First-principles data

[DFT (r2SCAN)] Ni3Pd13 [Amm2, orthorhombic]: heat of formation = 0.0 eV/atom
[r2SCAN+rVV10 shifted to the HSE06 gap] AgLaS3Sr [P21/m, monoclinic]: refractive index extrapolated to infinite wavelength = 2.47, high-frequency dielectric constant = 6.09, index of refraction at 589 nm = 2.64, long-wavelength birefringence = 0.079, birefringence at 589 nm = 0.102, direct absorption edge (α = 1 μm⁻¹) = 2.67 eV
[DFT (r2SCAN)] Ir9ScTa2 [P4/mmm, tetragonal]: DOS at the Fermi level = 0.52 per eV per atom
[DFT (r2SCAN)] Cu6Ga2Zn [C2/m, monoclinic]: reflectance at 450 nm = 58 %, reflectance at 550 nm = 64 %, reflectance at 633 nm = 69 %, reflectance at 650 nm = 71 %
[DFT (r2SCAN)] Ag2LaSc2 [P4/mbm, tetragonal]: computed energy gap = 0.0 eV
[r2SCAN+rVV10] C14H13Ag2NO5P2 [P-1, triclinic]: heat of formation = -0.4 eV/atom
[DFT (r2SCAN)] N12P6Pb4S [I-43m, cubic]: energy spacing of the two uppermost valence bands = 0.02 eV
[r2SCAN+U+rVV10] Br2ClITi2 [Pmn21, orthorhombic]: asymptotic Curie temperature = -111 K
[DFT (r2SCAN)] Co3Ti2Zr3 [Cmcm, orthorhombic]: heat of formation = -0.2 eV/atom
[r2SCAN+U] Ca2Co5Fe3O24Sr6 [P1, triclinic]: spontaneous magnetization = 0.70 T, spin polarisation P(E_F) = 99 %
[r2SCAN+rVV10 shifted to the HSE06 gap] K6BaI8 [Fm-3m]: direct absorption edge (α = 10 μm⁻¹) = 5.56 eV, linear absorption coefficient (direct transitions, 589 nm) = 0.00 per μm, photovoltaic efficiency limit of a 0.5 μm film from direct optical transitions = 0.0 %
[DFT (r2SCAN)] GaPdSr4 [C2/c, monoclinic]: spontaneous magnetization = 0.027 T, spin polarisation P(E_F) = 9 %
[r2SCAN+rVV10] C4H20B20Te4 [P-1, triclinic]: energy spacing of the two uppermost valence bands = 0.20 eV
[DFT (r2SCAN)] BaSc2S4 [Pnma]: number of 5p electrons per barium atom in filled states = 6.0, barium 5p band centre (filled states only, valence band top at zero) = -12.03 eV, number of 3d electrons per scandium atom in filled states = 1.6, number of 3p electrons per sulfur atom in filled states = 5.0, sulfur 3p band centre (filled states only, valence band top at zero) = -1.99 eV
[r2SCAN+U shifted to the HSE06 gap] NiO2Ra [Cmcm, orthorhombic]: computed onset energy in excess of the band gap E_g = 0.04 eV, direct absorption edge (α = 10 μm⁻¹) = 3.75 eV, linear absorption coefficient (direct transitions, 589 nm) = 0.00 per μm, photovoltaic efficiency limit of a 0.5 μm film from direct optical transitions = 8.3 %
[r2SCAN+U] Co2O10P3 [C2/c, monoclinic]: principal component of the electric field gradient at the cobalt site = -9.48 ×10²¹ V/m², quadrupole asymmetry parameter for cobalt = 0.90, magnitude of the Co quadrupole coupling constant = 96.3 MHz, highest nuclear quadrupole resonance frequency of cobalt = 18.8 MHz
[r2SCAN+rVV10 shifted to the HSE06 gap] C11H6F5NO2 [P-1]: direct absorption edge (α = 1 μm⁻¹) = 3.73 eV, computed onset energy in excess of the band gap E_g = 0.19 eV, direct absorption edge (α = 10 μm⁻¹) = 3.79 eV, linear absorption coefficient (direct transitions, 589 nm) = 0.00 per μm, photovoltaic efficiency limit of a 0.5 μm film from direct optical transitions = 0.6 %
[DFT (r2SCAN)] AsC2InMn4 [P-6m2, hexagonal]: number of 2p electrons per carbon atom in filled states = 3.4, occupied C 2p band center relative to the Fermi level = -5.01 eV, number of 4s electrons per arsenic atom in filled states = 1.7, occupied As 4s band center relative to the Fermi level = -12.18 eV, number of 4p electrons per arsenic atom in filled states = 3.7, occupied As 4p band center relative to the Fermi level = -4.63 eV
[DFT (r2SCAN)] Ag2Y3Zn9 [Immm, orthorhombic]: absorption cross section per unit volume of a small sphere in water from 400 to 700 nm = 20 μm²/μm³, absorption cross section per unit volume of a small sphere in water from 700 to 1350 nm = 4.0 μm²/μm³
[r2SCAN+U] AsCaCoFO4 [C2/c, monoclinic]: electron effective mass m* = 0.49 mₑ
[r2SCAN+rVV10] C18H24O2 [P-1, triclinic]: hole band mass in a direction inclined at 3° to [100] = 1.3 mₑ, effective hole mass at 21 degrees from the direction perpendicular to the a–c plane = 9.4 mₑ, m_h at 9° to the (001) plane normal = 24 mₑ
[r2SCAN+U+rVV10 shifted to the HSE06 gap] Br8Mn2RbTl [P-3, trigonal]: n_⊥c (λ = 589 nm) = 2.19, refractive index along the c axis at 589 nm = 2.75
[r2SCAN+U] BaGdCuO2(BO3) [P4bm]: closest B–O contact distance = 1.38 Å, closest Cu–O contact distance = 1.92 Å, closest Gd–O contact distance = 2.43 Å, closest Ba–O contact distance = 2.77 Å
[r2SCAN+rVV10] LaBiOTe2 [P4/nmm]: volume = 29 Å3/atom
[r2SCAN+rVV10] PdH2I4 [P-1]: electron effective mass m* = 1.20 mₑ
[r2SCAN+rVV10] Cs3Sm2AcTe6 [C2/m] (remark: 4f levels left out): computed energy gap = 1.7 eV
[DFT (r2SCAN)] Ba2Cu5Zn12 [R-3m, rhombohedral]: CIELAB lightness L* = 87, a* (CIELAB colour) = -2, CIELAB b* = 2, chroma (C*_ab) = 2
[DFT (r2SCAN)] C2Nb4SSi [P-6m2, hexagonal]: CIELAB lightness L* = 79, a* (CIELAB colour) = 3, CIELAB b* = 5, chroma (C*_ab) = 6
[DFT (r2SCAN)] TbPdGa [Pnma]: number of 4p electrons per gallium atom in filled states = 2.3, occupied Ga 4p band center relative to the Fermi level = -2.46 eV
[r2SCAN shifted to the HSE06 gap] AgBaO8S2 [C2/m, monoclinic]: n(589 nm) at 15° from the a axis = 1.66, refractive index at 589 nm at 17° to the c axis = 2.04, refractive index n_b at 589 nm = 2.95
[r2SCAN+rVV10] Ce2PbRb3S6 [C2/m, monoclinic]: computed energy gap = 0.0 eV
[DFT (r2SCAN)] Co2CuNNi [P4/mmm, tetragonal]: reflection dip wavelength λ_dip = 420 nm, reflectance at the dip minimum = 37 %